Calculated properties

We ran PBE on GaBP2 (P3m1) (-1% [0001] uniaxial strain) and found that its cell length a is 3.530 Å, its unit-cell edge length c is 5.898 Å, its crystallographic density Dx is 3.718 g/cc, its mean nearest-neighbor separation is 2.083 Å, its distance from phosphorus to the closest atom in its first coordination shell is 1.973 Å and its longest P bond length in the first coordination shell is 2.340 Å.

We ran HSE06@PBE on In2Ga6Te3Se5 (P3m1) ([1-100], [0001] shear strain component = +3.6%) and found that its theoretical band gap Eg is 1.05 eV.

We ran r²SCAN on silver selenide (Fm-3m) and found that its B0 is 65 GPa.

When ordered EuS0.5Te0.5 (R-3m) is calculated with WC, the theoretical band gap Eg is 0.00 eV.